Task: estimate the rev-vdW-DF2 result for *CH3I → *CH3 + *I over Ir(111).
Answer: d(C–I) at the transition state for the bond being cleaved 2.63 Å, magnitude of the imaginary frequency at the transition state in the rigid-slab approximation 384 cm⁻¹, Bader charge on the adsorbate in the transition state (net) 0.18 e and zero-point energy correction to the forward activation energy -0.09 eV